Co2AlSi (space group P4/mmm, no. 123) / r²SCAN / site moments (Co) 0.75 μB / site moments (Al) -0.03 μB
Ba4GaNb3O12 (space group Im-3m, no. 229) / r²SCAN / site moments (Nb) 0.32 μB
Rb3NaCr2Cl9 (space group P-3m1, no. 164) / r²SCAN+U+rVV10 / site moments (Cr) 3.11 μB
CuSb2Xe4F20 (space group I-4) / r²SCAN+U+rVV10 / site moments (Cu) 0.80 μB
CaLa2Sc2In5 (space group P4/mbm, no. 127) / r²SCAN / site moments (La) 0.13 μB / site moments (Sc) 0.20 μB
K4InNp3Se8 (space group R-3m, no. 166) / r²SCAN+rVV10 / site moments (In) 0.06 μB / site moments (Np) 3.73 μB
Ce3InC (space group Pm-3m, no. 221) / r²SCAN / site moments (Ce) 0.74 μB / site moments (In) -0.13 μB / site moments (C) -0.12 μB
Sr2CrRuO6 (space group C2/m, no. 12) / r²SCAN+U / site moments (Cr) 2.25 μB / site moments (Ru) -1.45 μB
Ni5Ir2Zn (space group Fmm2, no. 42) / r²SCAN / site moments (Ir) 0.49 μB
Ni(PF6)2 (space group P-1) / r²SCAN+U+rVV10 / site moments (Ni) 1.78 μB
Zr2Co3Pt (space group R-3m) / r²SCAN / site moments (Zr) -0.29 μB / site moments (Co) 1.63 μB / site moments (Pt) -0.05 μB
AmWO4 (space group C2/c, no. 15) / r²SCAN+U / site moments (Am) 5.53 μB / site moments (W) 0.40 μB
TaNi6Zn (space group P4/mmm) / r²SCAN / site moments (Ta) -0.04 μB
Mo2Mn21C6 (space group Fm-3m, no. 225) / r²SCAN / site moments (Mo) -0.48 μB
FeCoNiZn (space group F-43m, no. 216) / r²SCAN / site moments (Fe) 3.06 μB / site moments (Co) 1.66 μB / site moments (Ni) 0.68 μB / site moments (Zn) -0.06 μB
Cu4MnSe4 (space group I-42m, no. 121) / r²SCAN / site moments (Mn) 3.75 μB / site moments (Se) -0.07 μB